## Mo3Mn [Cmmm, orthorhombic]
r²SCAN results
max. atomic-sphere spin moment ms: 3.32 μB

## C12H12CdCl2N2 [C2/c, monoclinic]
r2SCAN+rVV10 results
G: 5.8 GPa
elastic modulus (E): 15.4 GPa
Poisson coefficient: 0.33
density: 1.97 g cm⁻³
B: 14.7 GPa
Ranganathan–Ostoja-Starzewski anisotropy index: 3.1

## La2Ru2Al3 [C2/m, monoclinic]
r²SCAN results
absolute value of eQV_zz/h at the ruthenium nucleus: 139 MHz
Ru NQR frequency ν_NQR (highest line): 36.8 MHz

## ScTiRuIr [F-43m]
r²SCAN results
mean Bader atomic volume of scandium: 9.1 Å^3
mean Bader atomic volume of titanium: 9.4 Å^3
mean Bader atomic volume of ruthenium: 19.8 Å^3
mean Bader atomic volume of iridium: 23.4 Å^3

## Dy2Mo3O10(SeO3)2·H2O [P21/m, monoclinic]
r²SCAN results
remark: 4f levels left out
calculated minimum direct energy gap: 1.78 eV

## Ti4C3P [R-3m, rhombohedral]
r²SCAN results
ħω_p: 3.82 eV
root-mean-square Fermi velocity: 5.48 ×10⁵ m/s
λ × ρ0: 18.6 ×10⁻¹⁶ Ω m²
minimum plasma frequency: 1.03 eV
max. plasma freq.: 4.62 eV
ρ0λ along the best axis: 12.7 ×10⁻¹⁶ Ω m²

## CaAg2Au [P21/c, monoclinic]
r²SCAN results
ρλ along the worst axis: 27.5 ×10⁻¹⁶ Ω m²

## TlSe-type KInS2 [I4/mcm, tetragonal]
r2SCAN shifted to the HSE06 gap results
energy at which direct absorption first reaches 1 per micrometre: 3.29 eV
calculated excess of the optical onset over the energy gap: 0.05 eV
energy at which direct absorption first reaches 10 per micrometre: 4.03 eV
direct absorption coefficient at 589 nm: 0.00 per μm
theoretical maximum power conversion efficiency of a 0.5 μm thick solar cell from direct absorption: 2.2 %